First-principles data

At the GGA-PBEsol level, GeSi3C4 (P3m1) (+1.5% uniaxial strain along [0001]) shows a mean transverse strain of -0.141 %. According to GGA-PBE, Fe3SSe2 (P-6m2) (-0.8% uniaxial strain along [1-100]) has a mean transverse strain of 0.162 %. At the GGA-PBE level, Li2SnF6 (P-31m) (+1% uniaxial strain along [11-20]) shows a mean transverse strain of -0.237 %. At the r²SCAN level, Hf2WMo3N6 (P3m1) (+0.8% uniaxial strain along [0001]) shows a mean transverse strain of -0.229 %. According to GGA-PBEsol, Ag2TaNbO6 (R-3) (-1% uniaxial strain along [0001]) has a mean transverse strain of 0.374 %. At the GGA-PBE level, Hf5CN4 (R-3m) (-0.75% uniaxial strain along [1-100]) shows a mean transverse strain of 0.201 %. According to GGA-PBE, YInN2 (P4/mmm) (-2% uniaxial strain along [110]) has a mean transverse strain of 0.545 %. At the r²SCAN level, HfZrWC (P-6m2) (-3% uniaxial strain along [0001]) shows a mean transverse strain of 0.771 %. At the GGA-PBEsol level, CaC2-type BaO2 (+3% uniaxial strain along [110]) shows a mean transverse strain of -0.608 %. At the GGA-PBEsol level, ordered Sn0.5Si0.5C (P3m1) (+1.5% uniaxial strain along [1-100]) shows a mean transverse strain of -0.279 %. At the PBE+D3(BJ) level, ZrSSe (P3m1) (-2.4% uniaxial strain along [11-20]) shows a mean transverse strain of 0.412 %. At the GGA-PBE level, GaAlO3 (R3c) (-3% uniaxial strain along [0001]) (remark: doubtful) shows a mean transverse strain of 0.631 %. At the GGA-PBEsol level, Pb2HfZrO6 (R3m) (-0.5% uniaxial strain along [11-20]) shows a mean transverse strain of 0.158 %. According to GGA-PBEsol, rhombohedral BaTiO3 (-0.8% uniaxial strain along [0001]) has a mean transverse strain of 0.100 %. According to GGA-PBEsol, Sn3N4 (P31c) (-1.2% uniaxial strain along [1-100]) has a mean transverse strain of 0.400 %. According to GGA-PBEsol, ordered In0.5Al0.5P (P-4m2) (+0.8% uniaxial strain along [001]) has a mean transverse strain of -0.276 %. At the GGA-PBE level, wurtzite CuCl (P63mc) (+1% uniaxial strain along [1-100]) shows a mean transverse strain of -0.392 %. At the GGA-PBE level, GaAlNAs (P3m1) (-1.5% uniaxial strain along [0001]) shows a mean transverse strain of 0.358 %. At the r²SCAN level, Ta2NbCo9 (P-3m1) (+1.5% uniaxial strain along [11-20]) shows a mean transverse strain of -0.372 %. At the rev-vdW-DF2 level, WMoSe3Te (P3m1) (-1.5% uniaxial strain along [11-20]) shows a mean transverse strain of 0.280 %. At the GGA-PBEsol level, Ba5Bi3 (P63/mcm) (+2% uniaxial strain along [1-100]) shows a mean transverse strain of -0.576 %. According to GGA-PBE, alpha-Ga2O3 (+2.4% uniaxial strain along [0001]) has a mean transverse strain of -0.510 %. At the GGA-PBEsol level, Mn6GaSn (P-6m2) (-1.6% uniaxial strain along [0001]) shows a mean transverse strain of 0.364 %. According to GGA-PBE, ordered Mg0.5Zn0.5O (P3m1) (+3.6% uniaxial strain along [0001]) has a mean transverse strain of -1.007 %.